Computed values

Ca2ScTaN4 (P2/m), (31-1) surface, ending in Ca2ScTaN4 over Ca2ScTaN4, from the bulk band edges; HSE; ionization potential: 3.3 eV
Y5PTe5 (C2/m), (20-1) surface, ending in Y3PTe2 over Y and, on the other side, ending in Y over 3 Te; r²SCAN+rVV10; mean surface energy: 0.65 J/m²; mean tensile surface stress averaged over directions: 1.0 N/m
CuIn$_{0.25}$Ga$_{0.75}$Se$_{2}$ (I-42d, No. 122), random mixed crystal; r²SCAN; formation energy: -0.6 eV per atom
BeZnSn$_{2}$As$_{4}$ (I-4, No. 82), (101) face, outermost layer a half layer of Zn, subsurface As; r²SCAN; mean surface energy: 0.83 J/m²; mean tensile surface stress averaged over directions: 1.0 N/m
C$_{18}$H$_{12}$N$_{2}$O$_{4}$Zn (P-1, No. 2); HSE; computed layer band gap: 3.83 eV
ZrO2 (P42/nmc), Cl on O's site; HSE (remark: further charges may be stable); emission width at 300 K (hole capture at charge 0): 0.66 eV
TlGaI$_{4}$ (P2$_{1}$/c, No. 14), (001) face, outermost layer I, subsurface I, from the bulk band edges; r²SCAN+rVV10; electron affinity: 3.9 eV
Cu$_{3}$PSe$_{2}$S$_{2}$ (Pmn2$_{1}$, No. 31), H$_{i}$; r²SCAN with HSE06 band edges; transition level above valence band (+1/-1): 0.71 eV; transition level below conduction band (+1/-1): 0.87 eV
Ag$_{2}$BeSiTe$_{4}$ (I-4, No. 82), neutral V$_{Be}$, Be-rich; r²SCAN+rVV10; unrelaxed formation energy: 1.86 eV; change of net moment: 0.0 μB
Ba$_{3}$Lu$_{2}$O$_{7}$ (I4/mmm, No. 139), (101) face, outermost layer a half layer of Ba, subsurface O; r²SCAN; tensile surface stress averaged over directions: 0.1 N/m
SrV(PO$_{4}$)$_{2}$ (C2/m, No. 12), (101) face, outermost layer 2 O, subsurface 2 O and P; r²SCAN+U; filled surface states above valence top: 0.14 eV; tensile surface stress averaged over directions: 2.5 N/m
cubic ZrOS, (111) face, outermost layer 3 O, subsurface Zr, from the bulk band edges; HSE; ionization potential: 6.8 eV